First-principles data

BAl$_{3}$As$_{4}$ (R3m); GGA-PBEsol; VRH shear modulus G 43.65 GPa; E$_{VRH}$ 110.6 GPa; C11 135.8 GPa; C12 47.03 GPa; C13 43.32 GPa